SrPt2CuGa intermetallic [I-4m2], (100) face, 4.2-Å-thick slab / r2SCAN / electron work function 3.84 eV
MnCoGa [I4mm], (110) surface, 4.2 Å film / HSEsol / magnetic moment per atom 1.80 μB/atom
BeHg3S4 (beryllium mercury sulfide) [P-43m] / PBEsol / hole conductivity effective mass (directional harmonic mean) 0.865 m0
Ba2FeGe2O7 [P-421m], Ga substituting for Ge, 1 in 8 / r2SCAN / lattice constant a 8.447 Å / c lattice constant 5.532 Å / average distance from the impurity site to the 4 nearest atoms 1.849 Å / per-atom volume change ΔV/V_0 -0.594 %